ZnRuHf2 (space group P4/mmm, No. 123) by r²SCAN -> Hf 5d PDOS at EF (states/eV/Hf atom) 0.35, Ru 4d PDOS at EF (states/eV/Ru atom) 0.14, Zn 3d PDOS at EF (states/eV/Zn atom) 0.010
Ca2InN (space group R-3m) by r²SCAN -> mean Bader charge on calcium atoms 1.36 e, mean Bader charge on indium atoms -0.70 e, mean Bader charge on nitrogen atoms -2.02 e
Ba2GeSi (space group P2_1/m, No. 11) by r²SCAN -> density of states at the Fermi level 0.23 per eV per atom
C2H8Co3O10S2 (space group P2_1/c, No. 14) by r2SCAN+rVV10 shifted to the HSE06 gap -> n(0) 1.67, electronic contribution to the dielectric constant 2.79, refractive index at 589 nm 1.69, optical birefringence (λ → ∞) 0.046, birefringence at a wavelength of 589 nm 0.053, Abbe number Vd 57
SnBa4P (space group C2/c, No. 15) by r²SCAN -> nearest-neighbour bond length d(Ba–P) 3.17 angstrom, nearest-neighbour bond length d(Ba–Sn) 3.52 angstrom
Cu15Zn4Si (space group P4/mmm) by r²SCAN -> principal EFG component Vzz at the Si site -0.07 ×10²¹ V/m², Si-site field-gradient asymmetry parameter 0.00
CrNaCs2H6 (space group P-3m1, No. 164) by r²SCAN -> ∂Eg/∂p 96.6 meV/GPa, computed volume deformation potential of the band gap aV -1.11 eV, computed hydrostatic deformation potential of the lowest direct gap (dE/d ln V) -1.14 eV, logarithmic volume derivative of the magnetic moment 0.03, bulk modulus of elasticity 11.5 GPa
Np2BaCsO7 (space group P4/mmm, No. 123) by r2SCAN shifted to the HSE06 gap -> computed energy difference ΔE (absorption onset minus band gap) 0.06 eV, direct optical absorption onset E_onset at 10 μm⁻¹ 2.38 eV, direct absorption coefficient at 589 nm 0.00 per μm, ideal PCE at 0.5 μm absorber thickness (direct transitions only) 14.5 %
KCOF3 (space group P21/c) by HSE06 -> computed lowest direct bandgap 8.63 eV, computed fundamental gap including spin–orbit effects 8.63 eV
CrAl6Ca4O16 (space group I-4, No. 82) by r²SCAN -> energy above the hull (EAH) 22 meV per atom, cohesive energy (E_coh) 6.05 eV atom⁻¹, mass density 2.62 g/cc
BaNiCu (space group P21/m) by r2SCAN+rVV10 -> mean Bader charge on barium atoms 0.82 e, mean Bader charge on nickel atoms -0.42 e, mean Bader charge on copper atoms -0.39 e
Na2Ta2P6O21 (space group P6_3/m, No. 176) by r²SCAN -> energy above the hull (EAH) 0.0 meV per atom, cohesive energy (E_coh) 5.73 eV atom⁻¹, mass density 3.41 g/cc, spin-orbit-corrected formation energy per atom -2.564 eV atom⁻¹
Co4TiZr (space group F-43m, No. 216) by r²SCAN (remark: metallic, and in good metals electrons carry most of the heat) -> B/G 2.25, longitudinal elastic wave velocity (vl) 5.88 km s⁻¹, speed of sound (transverse waves) 3.11 km s⁻¹, mean sound speed 3.47 km s⁻¹, θD 437 K, κL,min 1.2 W/(m·K)
Sn2Ca6O (space group Fm-3m, No. 225) by r2SCAN+SOC -> spin splitting of the valence band 0.00 meV, spin-splitting coefficient αVB 0.00 eV Å, SOC-induced conduction-band spin splitting 0.00 meV, k-linear conduction-band spin-splitting coefficient 0.00 eV Å
Zn8Ag2Cu (space group C2/m, No. 12) by r²SCAN -> free-carrier plasma frequency 8.08 eV, rms electron group velocity at EF 13.0 ×10⁵ m/s, product of resistivity and mean free path 10.2 ×10⁻¹⁶ Ω m², lowest free-carrier plasma energy 7.30 eV, largest principal plasma frequency 8.52 eV, ρ × λ (best axis) 9.36 ×10⁻¹⁶ Ω m²
NiPd2O6Se (space group C2/c, No. 15) by r2SCAN+U -> bulk modulus B 143 GPa